Simulation summary

Within r2SCAN with HSE06 band edges, the point defect C_P in LaSi2P6 in Cmc21 (site 4a: 0 0.16 0.72) is found to have a spectral width of the emission at T = 300 K (e⁻ capture, initial q = 0) of 0.30 eV. Within r2SCAN with HSE06 band edges, the point defect Mg_Ga in ordered Ga0.25Al0.75N in P-43m (remark: further charges may be stable) is found to have a spectral width of the emission at T = 300 K (e⁻ capture, initial q = 0) of 0.54 eV. The point defect H_i in zircon scandium orthovanadate was studied in r2SCAN with HSE06 band edges (remark: further charges may be stable), where its PL FWHM (300 K, hole capture, initial charge 0) equals 0.69 eV. Within r2SCAN with HSE06 band edges, the point defect Ge_Cu in BaCu2GeS4 in P3121 is found to have a PL FWHM (300 K, hole capture, initial charge 0) of 0.37 eV.